{"formula": "CuCl(110)", "case": "top Cu atom (originally bonded to 3 Cl) carrying 2 NH3, 1.60 nm² cell", "xc": "r²SCAN+rVV10", "remark": "a state is an ion pair, not a neutral adsorbed molecule; the whole slab distorted, so it may not be the real surface", "atomic charge of Cu from Bader analysis [e]": 0.57, "summed ligand Bader charge [e]": 0.29, "Δz of the Cu atom (positive outward) [Å]": 1.88, "number of surface atoms still bonded to the Cu atom": 0}
{"formula": "cubic La2O3", "sg": "Ia-3", "case": "interstitial Cu", "xc": "DFT (r2SCAN)", "remark": "this charge state isn't settled", "Bader charge of the Cu atom in charge state -2 [e]": -0.70}